KCrC4H4O10 (space group No. 12)
functional: PBEsol
largest local spin magnetic moment μ_spin: 2.490 μB

Cs2ZnSi (space group No. 63), Ag at the Zn position (Ag_Zn), substituted fraction x = 1/8
functional: HSE06
theoretical maximum gap around the Fermi energy: 0.965 eV
theoretical gap between the highest occupied and lowest unoccupied levels: 0.000 eV

Sc2ZrNi4Si4 (space group No. 71), Ge at the Si position (Ge_Si) (9-fold site), doped with 25% germanium
functional: r²SCAN
average DOS within approximately ±0.4 eV of the Fermi level: 0.476 states/eV per atom

α-cristobalite silicon dioxide (space group No. 92), (0 0 1) face, film thickness 10.6 Å
functional: PBEsol
electron affinity: 4.39 eV
observed: SiO2 (amorphous): electron affinity = 0.9 eV (300 K, approximate)

ZrCuGaGe (space group No. 129)
functional: PBEsol
average DOS within approximately ±0.4 eV of the Fermi level: 0.472 states/eV per atom

ZnInN (space group P4/nmm)
functional: AM05
average DOS within approximately ±0.4 eV of the Fermi level: 0.332 states/eV per atom

PbMnBr4 (space group No. 10), atomically thin sheet, layer count 2
functional: HLE16
largest local spin magnetic moment μ_spin: 4.652 μB

Ca2LaCu (space group No. 99), neutral Ca vacancy (V_Ca) (13-fold site), 32-atom simulation cell, with respect to the elemental phases
functional: HSE06
remark: doubtful: it includes the strain energy of another functional's geometry
formation energy: 0.94 eV

VSn (space group No. 191), (10-11) face, film thickness 7.6 Å
functional: SCAN+rVV10
remark: doubtful: it includes the strain energy of another functional's geometry
surface energy per unit area: 2.00 J/m²

HfAuCuIn (space group No. 216), (1 1 0) face, film thickness 6.9 Å
functional: PBEsol
workfunction: 4.59 eV

Ir2CoAl4 (space group No. 166), (0001) face, film thickness 19.9 Å
functional: BEEF-vdW
workfunction: 4.63 eV

TiCo2Al, (100) thin film, thickness ≈ 9 Å, indices referred to the ordered cell, Ga substituted for the outermost Al
functional: PBEsol
remark: doubtful: the cells may be in different spin or electronic states, so their differences needn't come from the stated change
average DOS within approximately ±0.2 eV of the Fermi level: 0.845 states/eV per atom

Cr2CoNi5 (space group No. 139)
functional: PBEsol
remark: doubtful
formation enthalpy: 0.01 eV atom⁻¹

Co3Ni (space group No. 221)
functional: r²SCAN
average volume per atom: 10.7 Å³ per atom

AuAgSn4 (space group No. 12), Ge at the Sn position (Ge_Sn), substituted fraction x = 1/16
functional: r²SCAN
a-axis length: 6.698 Å
b-axis lattice constant: 6.687 Å
unit cell dimension c: 6.758 Å
average bond length at the dopant site (10 nearest neighbors): 3.141 Å
volumetric strain based on volume per atom: -1.037 %

Y2RhSn (space group P21/m), (010) surface, 5.8 Å film
functional: HSE06
theoretical E_gap: 0.00 eV